Simulation summary

| crystal | case | method | remark | result |
|---|---|---|---|---|
| hydrogen–potassium neutral-atom pair in isolation | lowest state found, referenced to the free atoms | scalar-relativistic MP2 | not checked against measurements; less sure, as one determinant describes the pair poorly | interaction energy (0.25 Å apart) 335.7 eV |
| vanadium–antimony neutral-atom pair in isolation | lowest state found, referenced to the free atoms | scalar-relativistic Hartree-Fock | not checked against measurements | interaction energy (0.6 Å apart) 1069.4 eV; interaction energy (0.7 Å apart) 621.3 eV; interaction energy (0.8 Å apart) 387.9 eV; interaction energy (0.9 Å apart) 255.8 eV; interaction energy (1 Å apart) 173.9 eV; interaction energy (1.1 Å apart) 117.7 eV |
| oxygen–nickel neutral-atom pair in isolation | lowest state found, referenced to the free atoms | scalar-relativistic CCSD(T) | not checked against measurements | interaction energy (0.4 Å apart) 882.8 eV; interaction energy (0.45 Å apart) 609.7 eV; interaction energy (0.5 Å apart) 427.0 eV; interaction energy (0.6 Å apart) 220.8 eV; interaction energy (0.7 Å apart) 122.0 eV; interaction energy (0.8 Å apart) 70.17 eV |
| an isolated pair of neutral P and Sb atoms | lowest electronic state found, relative to the separate atoms | scalar-relativistic LDA | not checked against measurements | interaction energy (0.25 Å apart) 8103.7 eV; interaction energy (0.3 Å apart) 5404.0 eV; interaction energy (0.35 Å apart) 3729.0 eV; interaction energy (0.45 Å apart) 1893.5 eV; interaction energy (0.5 Å apart) 1406.0 eV; interaction energy (0.6 Å apart) 830.6 eV |
| an isolated pair of neutral Pd and Re atoms | lowest electronic state found, relative to the separate atoms | scalar-relativistic MP2 | not checked against measurements; lacks spin-orbit coupling, which matters here | interaction energy (1.1 Å apart) 150.3 eV; interaction energy (1.2 Å apart) 92.37 eV; interaction energy (1.3 Å apart) 56.49 eV; interaction energy (1.4 Å apart) 34.31 eV; interaction energy (1.5 Å apart) 20.73 eV; interaction energy (1.6 Å apart) 12.51 eV |
| calcium–silver neutral-atom pair in isolation | lowest state found, referenced to the free atoms | scalar-relativistic LDA | not checked against measurements | interaction energy (2 Å apart) 0.185 eV; interaction energy (2.2 Å apart) -1.051 eV; interaction energy (2.4 Å apart) -1.606 eV |
| neon–sodium neutral-atom pair in isolation | lowest state found, referenced to the free atoms | scalar-relativistic r²SCAN | not checked against measurements | interaction energy (1.4 Å apart) 5.002 eV; interaction energy (1.5 Å apart) 3.112 eV; interaction energy (1.6 Å apart) 1.955 eV; interaction energy (1.8 Å apart) 0.811 eV; interaction energy (2 Å apart) 0.375 eV; interaction energy (2.2 Å apart) 0.202 eV |
| beryllium–calcium neutral-atom pair in isolation | lowest state found, referenced to the free atoms | scalar-relativistic CCSD(T) | not checked against measurements; less sure, as one determinant describes the pair poorly | interaction energy (1.2 Å apart) 14.38 eV; interaction energy (1.3 Å apart) 10.83 eV; interaction energy (1.4 Å apart) 8.519 eV; interaction energy (1.5 Å apart) 6.910 eV; interaction energy (1.6 Å apart) 5.703 eV; interaction energy (1.8 Å apart) 3.985 eV |
| chlorine–vanadium neutral-atom pair in isolation | lowest state found, referenced to the free atoms | scalar-relativistic LDA | not checked against measurements | interaction energy (1.8 Å apart) -3.600 eV; interaction energy (2 Å apart) -4.888 eV |
| neon–selenium neutral-atom pair in isolation | lowest state found, referenced to the free atoms | scalar-relativistic MP2 | not checked against measurements | interaction energy (1.6 Å apart) 4.526 eV; interaction energy (1.8 Å apart) 2.732 eV; interaction energy (2 Å apart) 1.671 eV; interaction energy (2.2 Å apart) 0.839 eV; interaction energy (2.4 Å apart) 0.409 eV; interaction energy (2.6 Å apart) 0.192 eV |
| indium–tellurium neutral-atom pair in isolation | lowest state found, referenced to the free atoms | scalar-relativistic PBE0 | not checked against measurements | interaction energy (0.35 Å apart) 9375.8 eV; interaction energy (0.4 Å apart) 6536.8 eV; interaction energy (0.45 Å apart) 4751.3 eV; interaction energy (0.5 Å apart) 3530.7 eV; interaction energy (0.6 Å apart) 2003.5 eV; interaction energy (0.7 Å apart) 1168.4 eV |
| ruthenium–silver neutral-atom pair in isolation | lowest state found, referenced to the free atoms | scalar-relativistic PBE0 | not checked against measurements | interaction energy (1.4 Å apart) 35.94 eV; interaction energy (1.5 Å apart) 23.47 eV; interaction energy (1.6 Å apart) 15.25 eV; interaction energy (1.8 Å apart) 5.820 eV; interaction energy (2 Å apart) 1.406 eV; interaction energy (2.2 Å apart) -0.494 eV |
| potassium–iodine neutral-atom pair in isolation | lowest state found, referenced to the free atoms | scalar-relativistic PBE0 | not checked against measurements | interaction energy (2 Å apart) 4.040 eV; interaction energy (2.2 Å apart) 0.259 eV; interaction energy (2.4 Å apart) -1.805 eV; interaction energy (2.6 Å apart) -2.858 eV |
| boron–iridium neutral-atom pair in isolation | lowest state found, referenced to the free atoms | scalar-relativistic PBE0 | not checked against measurements | interaction energy (0.5 Å apart) 598.3 eV; interaction energy (0.6 Å apart) 333.9 eV |
| magnesium–aluminum neutral-atom pair in isolation | lowest state found, referenced to the free atoms | scalar-relativistic r²SCAN | not checked against measurements | interaction energy (0.35 Å apart) 1039.5 eV; interaction energy (0.4 Å apart) 752.5 eV; interaction energy (0.45 Å apart) 568.3 eV; interaction energy (0.5 Å apart) 446.9 eV; interaction energy (0.6 Å apart) 281.9 eV; interaction energy (0.7 Å apart) 165.5 eV |
| selenium–krypton neutral-atom pair in isolation | lowest state found, referenced to the free atoms | scalar-relativistic r²SCAN | not checked against measurements | interaction energy (2.2 Å apart) 1.537 eV; interaction energy (2.4 Å apart) 1.158 eV; interaction energy (2.6 Å apart) 0.670 eV; interaction energy (2.8 Å apart) 0.312 eV; interaction energy (3 Å apart) 0.131 eV; interaction energy (3.25 Å apart) 0.031 eV |
| an isolated pair of neutral Ni and La atoms | lowest electronic state found, relative to the separate atoms | scalar-relativistic ωB97M-V | not checked against measurements | interaction energy (0.3 Å apart) 9457.7 eV; interaction energy (0.35 Å apart) 6348.5 eV; interaction energy (0.4 Å apart) 4438.3 eV; interaction energy (0.45 Å apart) 3113.7 eV; interaction energy (0.5 Å apart) 2218.6 eV; interaction energy (0.6 Å apart) 1212.8 eV |
| an isolated pair of neutral As and Rh atoms | lowest electronic state found, relative to the separate atoms | scalar-relativistic ωB97M-V | not checked against measurements | interaction energy (1.3 Å apart) 37.48 eV; interaction energy (1.4 Å apart) 21.71 eV; interaction energy (1.5 Å apart) 11.83 eV; interaction energy (1.6 Å apart) 5.669 eV; interaction energy (1.8 Å apart) -0.290 eV; interaction energy (2 Å apart) -1.977 eV |
| an isolated pair of neutral Be and Pd atoms | lowest electronic state found, relative to the separate atoms | scalar-relativistic PBE0 | not checked against measurements | interaction energy (1.5 Å apart) -0.337 eV; interaction energy (1.6 Å apart) -1.381 eV |
| palladium–antimony neutral-atom pair in isolation | lowest state found, referenced to the free atoms | scalar-relativistic Hartree-Fock | not checked against measurements | interaction energy (0.35 Å apart) 8927.0 eV; interaction energy (0.4 Å apart) 6169.2 eV; interaction energy (0.45 Å apart) 4466.5 eV; interaction energy (0.5 Å apart) 3330.3 eV; interaction energy (0.6 Å apart) 1902.9 eV; interaction energy (0.7 Å apart) 1095.3 eV |
| magnesium–titanium neutral-atom pair in isolation | lowest state found, referenced to the free atoms | scalar-relativistic LDA | not checked against measurements | interaction energy (1.6 Å apart) 6.154 eV; interaction energy (1.8 Å apart) 2.824 eV; interaction energy (2 Å apart) 1.014 eV; interaction energy (2.2 Å apart) 0.002 eV; interaction energy (2.4 Å apart) -0.536 eV; interaction energy (2.6 Å apart) -0.776 eV |
| arsenic–mercury neutral-atom pair in isolation | lowest state found, referenced to the free atoms | scalar-relativistic Hartree-Fock | not checked against measurements | interaction energy (2.4 Å apart) 0.952 eV; interaction energy (2.6 Å apart) 0.574 eV; interaction energy (2.8 Å apart) 0.393 eV |
| magnesium–barium neutral-atom pair in isolation | lowest state found, referenced to the free atoms | scalar-relativistic r²SCAN | not checked against measurements | interaction energy (1.1 Å apart) 89.01 eV; interaction energy (1.2 Å apart) 65.02 eV; interaction energy (1.3 Å apart) 47.67 eV; interaction energy (1.4 Å apart) 34.58 eV; interaction energy (1.5 Å apart) 25.00 eV; interaction energy (1.6 Å apart) 18.07 eV |
| sodium–nickel neutral-atom pair in isolation | lowest state found, referenced to the free atoms | scalar-relativistic Hartree-Fock | not checked against measurements | interaction energy (0.45 Å apart) 825.0 eV; interaction energy (0.5 Å apart) 603.0 eV; interaction energy (0.6 Å apart) 345.0 eV; interaction energy (0.7 Å apart) 211.0 eV; interaction energy (0.8 Å apart) 132.3 eV; interaction energy (0.9 Å apart) 82.51 eV |